Task: estimate the DFT (r2SCAN) result for CuGe2As3 in Cc.
Answer: density 5.45 g/cc, energy above the convex hull of competing phases -15 meV/atom and density of states at the Fermi energy 0.03 per eV per atom

Task: estimate the DFT (r2SCAN) result for In2C in P2.
Answer: density 6.19 g/cc

Task: estimate the DFT (r2SCAN) result for TiVSb in Pnma.
Answer: density 6.81 g/cc, energy above the convex hull of competing phases 43 meV/atom, cohesion energy 4.36 eV per atom and density of states at the Fermi energy 0.32 per eV per atom

Q: What does DFT (r2SCAN) give for SrLaAl in P2/m?
A: The density is 3.83 g/cc, the energy above the convex hull of competing phases is 24 meV/atom, the cohesion energy is 3.39 eV per atom and the density of states at the Fermi energy is 0.54 per eV per atom.

Task: estimate the r2SCAN+rVV10 result for TlGaSe2 in C2/c.
Answer: density 6.36 g/cc, energy above the convex hull of competing phases 48 meV/atom and cohesion energy 3.32 eV per atom
When TlGaSe2 (TlSe type, high-pressure form II, I4/mcm) is measured, the density is 6.72 g/cm³ (directly measured density).

Task: estimate the r2SCAN+rVV10 result for CdOI2 in I4/mmm.
Answer: density 6.18 g/cc, energy above the convex hull of competing phases 256 meV/atom, cohesion energy 2.20 eV per atom and density of states at the Fermi energy 0.34 per eV per atom

Task: estimate the DFT (r2SCAN) result for SrMgIn2O5 in Cmcm.
Answer: density 6.16 g/cc, energy above the convex hull of competing phases 56 meV/atom and cohesion energy 4.85 eV per atom

Q: What does DFT (r2SCAN) give for AlBO3 in C2/c?
A: The density is 3.81 g/cc, the energy above the convex hull of competing phases is 51 meV/atom and the cohesion energy is 6.57 eV per atom.

Task: estimate the DFT (r2SCAN) result for ZrTiGe2N5 in P2/c.
Answer: density 5.63 g/cc, energy above the convex hull of competing phases 81 meV/atom, cohesion energy 5.59 eV per atom and density of states at the Fermi energy 0.13 per eV per atom

Task: estimate the DFT (r2SCAN) result for BiGaO3 in R3c.
Answer: density 8.95 g/cc, energy above the convex hull of competing phases 51 meV/atom and cohesion energy 4.38 eV per atom

Q: What does r2SCAN+rVV10 give for NiScSe in P21/m?
A: The density is 5.54 g/cc, the energy above the convex hull of competing phases is 63 meV/atom, the cohesion energy is 5.17 eV per atom and the density of states at the Fermi energy is 0.48 per eV per atom.

Task: estimate the r2SCAN+rVV10 result for MgCoCuZn2As3 in R-3m.
Answer: density 6.17 g/cc, cohesion energy 3.18 eV per atom and density of states at the Fermi energy 0.182 per eV per atom

Task: estimate the DFT (r2SCAN) result for inverse Heusler V2FeAl.
Answer: density 5.87 g/cc, energy above the convex hull of competing phases 42 meV/atom, cohesion energy 4.63 eV per atom and density of states at the Fermi energy 0.07 per eV per atom

Task: estimate the r2SCAN+rVV10 result for LiBiPo2 in R-3m.
Answer: density 8.42 g/cc, energy above the convex hull of competing phases 29 meV/atom and cohesion energy 2.70 eV per atom

Task: estimate the DFT (r2SCAN) result for PdAl2O4 in C2/m.
Answer: density 5.23 g/cc, energy above the convex hull of competing phases 51 meV/atom and cohesion energy 5.72 eV per atom

Q: What does DFT (r2SCAN) give for MgTi2Au in I4/mmm?
A: The density is 7.58 g/cc, the energy above the convex hull of competing phases is 116 meV/atom, the cohesion energy is 3.91 eV per atom and the density of states at the Fermi energy is 0.67 per eV per atom.

Q: What does r2SCAN+rVV10 give for NbPSe in Immm?
A: The density is 6.44 g/cc, the cohesion energy is 5.20 eV per atom and the density of states at the Fermi energy is 0.356 per eV per atom.

Q: What does DFT (r2SCAN) give for LiTcO4 in P-1?
A: The density is 3.30 g/cc, the energy above the convex hull of competing phases is -169 meV/atom and the cohesion energy is 4.99 eV per atom.

Q: What does r2SCAN+rVV10 give for TlCu2AsS4 in I-42m?
A: The density is 5.35 g/cc, the energy above the convex hull of competing phases is 127 meV/atom and the cohesion energy is 3.45 eV per atom.

Task: estimate the DFT (r2SCAN) result for ScW2N5 in P-1.
Answer: density 7.42 g/cc, energy above the convex hull of competing phases -15 meV/atom and cohesion energy 6.40 eV per atom

Q: What does r2SCAN+rVV10 give for Y3O3TeCl in R3m?
A: The density is 5.23 g/cc, the energy above the convex hull of competing phases is 60 meV/atom and the cohesion energy is 6.50 eV per atom.

Task: estimate the r2SCAN+rVV10 result for V2O5 in C2/m.
Answer: density 3.46 g/cc and cohesion energy 5.90 eV per atom
In experiments on V2O5 (Pmmn), the cohesive energy is 5.6292 eV per atom (0 K). In experiments on V2O5 (orthorhombic, Pmmn), the density is 3.35 g/cm³.

Q: What does DFT (r2SCAN) give for YCoSn in Pnma?
A: The density is 7.00 g/cc, the energy above the convex hull of competing phases is 66 meV/atom, the cohesion energy is 4.54 eV per atom and the density of states at the Fermi energy is 0.53 per eV per atom.

Q: What does r2SCAN+rVV10 give for Al7Te10 in R32?
A: The density is 4.45 g/cc, the energy above the convex hull of competing phases is -5 meV/atom and the cohesion energy is 3.54 eV per atom.

Task: estimate the r2SCAN+U result for SrMn(CO3)2 in R-3c.
Answer: density 3.58 g/cc and energy above the convex hull of competing phases 21 meV/atom

Task: estimate the DFT (r2SCAN) result for VPd6Sn in P4/mmm.
Answer: density 10.96 g/cc, energy above the convex hull of competing phases 3 meV/atom, cohesion energy 4.45 eV per atom and density of states at the Fermi energy 0.39 per eV per atom

Task: estimate the r2SCAN+U+rVV10 result for Mn3Si6O16 in P1.
Answer: density 3.15 g/cc and energy above the convex hull of competing phases 36 meV/atom

Task: estimate the r2SCAN+rVV10 result for CuInSn2SiN4 in P21/c.
Answer: density 6.25 g/cc, energy above the convex hull of competing phases 99 meV/atom and cohesion energy 4.48 eV per atom

Task: estimate the DFT (r2SCAN) result for ScVO3 in R-3.
Answer: density 4.40 g/cc, energy above the convex hull of competing phases 57 meV/atom and cohesion energy 6.64 eV per atom

Q: What does DFT (PBEsol) give for FeRhIn6 in Pmn21?
A: The density is 8.33 g/cc, the energy above the convex hull of competing phases is 10 meV/atom and the density of states at the Fermi energy is 0.16 per eV per atom.

Task: estimate the DFT (r2SCAN) result for ZnScMoS4 in Imma.
Answer: density 4.01 g/cc, energy above the convex hull of competing phases 86 meV/atom and cohesion energy 4.57 eV per atom

Q: What does DFT (r2SCAN) give for Ag12Au4Te7Se in R3?
A: The density is 8.98 g/cc, the energy above the convex hull of competing phases is 2 meV/atom and the cohesion energy is 2.87 eV per atom.